{"compound": "GaAlInBP4", "space_group": "Pm", "method": "hybrid DFT (HSE06)", "average bond length from Al to its 4 closest atoms [Å]": 2.379, "average bond length from In to its 4 closest atoms [Å]": 2.478}
{"compound": "AlGa3S6", "space_group": "P1", "method": "DFT (r2SCAN)", "average bond length from Al to its 4 closest atoms [Å]": 2.269}
{"compound": "AlGa3SiO8", "space_group": "Cm", "method": "DFT (r2SCAN)", "average bond length from Al to its 4 closest atoms [Å]": 1.892, "average bond length from Ga to its 4 closest atoms [Å]": 1.867}
{"compound": "Al4PAsSb2", "space_group": "Cm", "method": "DFT (r2SCAN)", "average bond length from Al to its 4 closest atoms [Å]": 2.549}
{"compound": "GaAlIn2N4", "space_group": "Pc", "method": "DFT (r2SCAN)", "average bond length from Al to its 4 closest atoms [Å]": 1.894, "average bond length from In to its 4 closest atoms [Å]": 2.163}
{"compound": "Al3InP2AsSb", "space_group": "P1", "method": "hybrid DFT (HSE06)", "average bond length from Al to its 4 closest atoms [Å]": 2.473}
{"compound": "CsRbAl2S4", "space_group": "C2", "method": "DFT (r2SCAN)", "average bond length from Al to its 4 closest atoms [Å]": 2.255}
{"compound": "Al3GaAs2Sb2", "space_group": "C2", "method": "hybrid DFT (HSE06)", "average bond length from Al to its 4 closest atoms [Å]": 2.566, "average bond length from Ga to its 4 closest atoms [Å]": 2.565}
{"compound": "AlGa3P2Sb2", "space_group": "Pm", "method": "hybrid DFT (HSE06)", "average bond length from Al to its 4 closest atoms [Å]": 2.501, "average bond length from Ga to its 4 closest atoms [Å]": 2.522}
{"compound": "GaAlIn3BAs6", "space_group": "Cm", "method": "DFT (r2SCAN)", "average bond length from Al to its 4 closest atoms [Å]": 2.423, "average bond length from In to its 4 closest atoms [Å]": 2.624}
{"compound": "AlIn3O4", "space_group": "Amm2", "method": "hybrid DFT (HSE06)", "average bond length from Al to its 4 closest atoms [Å]": 1.889}